Simulation summary

rVV10 run on h-ditungsten trinitride, B at the N position (3-fold site), substitution level 1/24 finished: substitution energy E_sub = -3.73 eV
WC run on LiLuPdGe in F-43m, Zr substituting for Lu, 1 in 8 (remark: doubtful: it includes the strain energy of another functional's geometry) finished: substitution energy E_sub = 0.74 eV
BLYP+D3 run on In4Ga2Te3Se3 in P3m1, no. 156, P at the Te position (site 3 of 3), substitution level 1/9 (remark: doubtful: it includes the strain energy of another functional's geometry) finished: substitution energy E_sub = 0.89 eV
HSE06 run on TiCoNiCu in F-43m, no. 216, Rh at the Ni position, substitution level 1/8 finished: substitution energy E_sub = -0.99 eV
HSE06 run on Ti3CuAl2 in P2/m, Ni substituting for Cu, 1 in 4 finished: substitution energy E_sub = -0.31 eV
PET-OMat-S (machine-learned potential) run on CaAg2Se2 in P-3m1, no. 164, Cd at the Ag position, substitution level 1/12 finished: substitution energy E_sub = 0.10 eV
BEEF-vdW run on Hf3Pt4Si4 in C2/m, no. 12, Ni at the Si position (next to 3 Hf and 6 Pt), substitution level 1/12 (remark: doubtful: it includes the strain energy of another functional's geometry) finished: substitution energy E_sub = 1.34 eV
r2SCAN run on Ga2Al3P5 in I-4m2, no. 119, S at the P position (site 1 of 3), substitution level 1/25 (remark: doubtful) finished: substitution energy E_sub = 0.35 eV